DFT results

DFT-r2SCAN predicts that C4 Mo1 Ti3 [R-3m] has a theoretical band-gap energy of 0.00 eV.

DFT-r2SCAN gives LaHfNbO5 [R-3m] a theoretical band-gap energy of 0.00 eV.

GW (G0W0@HSE06) gives Ca2 Cd1 O3 [I4/mmm] a theoretical band-gap energy of 3.78 eV.

DFT-r2SCAN predicts that Ga1 Ir4 Mn3 [P-6m2] has a theoretical band-gap energy of 0.00 eV.

r²SCAN+U gives CuO [P21/c] a theoretical band-gap energy of 0.87 eV.

DFT-HSE06 gives O8 Tc1 Ti3 [C222] a theoretical band-gap energy of 2.41 eV.

r²SCAN+U gives Cu3 Fe1 Ga2 O9 Rh2 [P-6m2] a theoretical band-gap energy of 0.95 eV.

DFT-HSE06 predicts that Co2 H2 Mn3 O12 Si1 [P2/m] has a theoretical band-gap energy of 1.77 eV.